Calculations on the (10-10) surface of Ca3CuIn3Si2 (space group P-62m) (6.2 Å film) with r²SCAN yield a work function of 3.49 eV.
With r2SCAN+rVV10, we obtain for gallium on the magnesium site (site 3 of 3) in magnesium zinc oxide (Mg5Zn3O8) (space group P2/m) (1 out of 10) a computed widest gap near the Fermi level of 3.060 eV and a computed gap between filled and empty levels of 0.000 eV.
With HSE12s, we obtain for a (001) slab of NiSb2 (nickel diantimonide) (space group Pa-3) (12.4 Å thick film) a density of states within about 0.2 eV of the Fermi level of 0.278 states/eV per atom.
With PBEsol, we obtain for Co2Cu2In2BiSb (space group Pm) a volume of 16.8 Å³/atom.
With WC, we obtain for tellurium on the phosphorus site in rock-salt yttrium(III) phosphide (space group Fm-3m) (1 out of 16) (remark: doubtful: it includes the strain energy of another functional's geometry) a substitution energy of 0.28 eV.
With HSE06, we obtain for the (100) surface of Pt2CuIn (space group I4/mmm) (8.1 Å film) a density of states within about 0.2 eV of the Fermi level of 0.288 states/eV per atom.
Calculations on a nanosheet of ZnIn2S4 (zinc thioindate) (space group R3m) (2 ML) with r2SCAN+D4 (remark: doubtful) yield a work function of 3.52 eV.
Calculations on a (110) slab of Zr-Ti-Mo-Pd compound ZrTiMoPd (space group F-43m) (9.1 Å thick film) with HSE06 (remark: doubtful: it includes the strain energy of another functional's geometry) yield a surface energy of 2.15 J/m2.